compound	system	functional	remark	result
Si0.5Ge0.5(100), with OH on each dimer's Si and H on its Ge, on alternate sides of the row	etch step (*Ge)2(*GeH)Si(OH) + HF(g) + HF(g) → (*Ge)(*GeH)SiF(OH) + *GeH + HF(g) (HF breaking the Si-Ge back bond, with a second HF as the proton's relay), at the Si that starts bonded to O at 1.66, Ge at 2.39, Ge at 2.39 and Ge at 2.46 Å, whose 2.39 Å bond breaks, 1.22 nm² cell	r2SCAN+rVV10	its k-points omit Γ, so the gap may be too wide; one random arrangement of the alloy	position of the slab's highest filled level prior to reaction, with the vacuum level set to zero -4.73 eV; LUMO level of the slab before the etch step (E$_{vac}$ = 0) -3.24 eV; highest occupied energy level of the slab relative to vacuum after the reaction step and removal of any gaseous product -4.90 eV; lowest unoccupied eigenvalue of the reacted slab, referenced to the vacuum level, with no gas-phase products present -3.28 eV
(10-10) face of beta-Si$_{3}$N$_{4}$ carrying 4.5 NH$_{2}$ and 4.5 NH groups per square nanometer	etch step (*N)2SiF2 + H2O(g) → (*N)SiF2(OH) + *NH (H2O breaking the Si-N back bond; once the site has reacted with 1 HF), simulation cell of 1.32 nm²	r2SCAN+rVV10	-	position of the slab's highest filled level prior to reaction, with the vacuum level set to zero -4.94 eV; LUMO level of the slab before the etch step (E$_{vac}$ = 0) -0.81 eV; change in surface-normal dipole per cell at the TS vs. the pre-reaction surface (outward positive) -0.01 e Å
(101) surface of α-cristobalite SiO$_{2}$ with a single-silanol density of 4.9 nm⁻²	etch step (*O)SnF3 + HF(g) → *OH + SnF4(g) (HF breaking the last Sn-O back bond; once the site has reacted with 2 HF; Sn in place of the reacting Si atom; the site also has a dative bond to *OH), simulation cell of 1.63 nm²	r2SCAN+rVV10	-	position of the slab's highest filled level prior to reaction, with the vacuum level set to zero -8.69 eV; LUMO level of the slab before the etch step (E$_{vac}$ = 0) -3.07 eV; highest occupied energy level of the slab relative to vacuum after the reaction step and removal of any gaseous product -7.98 eV; lowest unoccupied eigenvalue of the reacted slab, referenced to the vacuum level, with no gas-phase products present -1.48 eV
monoclinic-phase ZrO$_{2}$(001) hydroxylated to 7.5 bridging OH per nm²	etch step *Zr + *OH + HF(g) + H2O(g) → *Zr-F + H2O(g) + H2O(g) (HF turning OH into H2O, with H2O as the proton's relay), simulation cell of 1.07 nm²	r2SCAN+rVV10	-	highest occupied energy level of the slab relative to vacuum after the reaction step and removal of any gaseous product -7.10 eV; lowest unoccupied eigenvalue of the reacted slab, referenced to the vacuum level, with no gas-phase products present -2.81 eV; change in supercell dipole along the outward surface normal, from the pre-reaction surface to the post-reaction surface free of gaseous products -0.08 e Å
pristine (10-10) facet of AlN	reaction Si2H6(g) → SiH3* + SiH3* (dissociative adsorption; SiH3 goes to the N atom and SiH3 to the Al atom) at two top atoms that face each other across a trough (bare Al and bare N), in-plane supercell area of 1.23 nm²	r2SCAN+rVV10	its k-points omit Γ, so the gap may be too wide	ε$_{HOMO}$ of the starting slab relative to the vacuum level -5.84 eV; vacuum-aligned lowest empty level of the slab before the surface reaction -2.42 eV
β-Ga$_{2}$O$_{3}$(010) hydroxylated to 5.8 terminal OH and 5.8 bridging OH per nm²	etch step HF(g) → F (on 1 Ga) + H (on 1 O) (HF splitting its H-F bond, starting over Ga and O), simulation cell of 1.37 nm²	r2SCAN+rVV10	-	position of the slab's highest filled level prior to reaction, with the vacuum level set to zero -6.92 eV; LUMO level of the slab before the etch step (E$_{vac}$ = 0) -3.52 eV; change in surface-normal dipole per cell at the TS vs. the pre-reaction surface (outward positive) -0.14 e Å
Ge(100)-(2×1), with one H on each dimer atom	etch step (*Ge)2(*GeH)Ge(OH) + HF(g) → (*Ge)(*GeH)GeF(OH) + *GeH (HF breaking the Ge-Ge back bond), 1.28 nm² cell	r2SCAN+rVV10	its k-points omit Γ, so the gap may be too wide	position of the slab's highest filled level prior to reaction, with the vacuum level set to zero -4.93 eV; LUMO level of the slab before the etch step (E$_{vac}$ = 0) -3.55 eV
hydroxylated wurtzite ZnO(0001), with 5.6 bridging OH per nm²	reaction O-ZnCl* + H2O → O-Zn(OH)* + HCl (co-reactant's ligand exchange; following O-H* + ZnCl2 → O-ZnCl* + HCl; the grafted Zn is bonded to one O and one OH of the surface), 1.08 nm² cell	r2SCAN+rVV10	other bonds change too; the polar slab has an unscreened field; the reference surface relaxed to a lower form; the surface rearranged as it relaxed	highest occupied level of the slab relative to the vacuum level after the reaction and removal of any gaseous product -5.40 eV; lowest unoccupied eigenvalue of the final-state slab (E$_{vac}$ = 0, any gas-phase product removed) -3.86 eV; Δμ$_{⊥}$ per cell after the step vs. the surface before it (positive outward, any gas product removed) 0.27 e Å
clean Si(111) 2×2 adatom structure	reaction SiCl4(g) → SiCl3* + Cl* (dissociative adsorption; SiCl3 goes to the Si rest atom and Cl to the Si adatom) at an adatom and the nearest rest atom (bare Si and bare Si), in-plane supercell area of 1.54 nm²	r2SCAN+rVV10	its k-points omit Γ, so the gap may be too wide	ε$_{HOMO}$ of the starting slab relative to the vacuum level -5.12 eV; vacuum-aligned lowest empty level of the slab before the surface reaction -4.34 eV
α-Al$_{2}$O$_{3}$(0001) bearing 15.3 bridging OH per nm² (hydroxylated)	reaction O-H* + (O)2Zr(C5H5)(NMe2)* → (O)3Zr(C5H5)* + HNMe2 (later ligand exchange; following O-H* + ZrCp(NMe2)3 → O-Zr(C5H5)(NMe2)2* + HNMe2 and then O-H* + O-Zr(C5H5)(NMe2)2* → (O)2Zr(C5H5)(NMe2)* + HNMe2; the grafted Zr is bonded to three O of the surface), in-plane supercell area of 1.37 nm²	r2SCAN+rVV10	the proton has already passed before the step; the starting fragment isn't quite the equation's	ε$_{HOMO}$ of the starting slab relative to the vacuum level -5.46 eV; vacuum-aligned lowest empty level of the slab before the surface reaction -1.00 eV; highest occupied level of the slab relative to the vacuum level after the reaction and removal of any gaseous product -5.85 eV; lowest unoccupied eigenvalue of the final-state slab (E$_{vac}$ = 0, any gas-phase product removed) -1.38 eV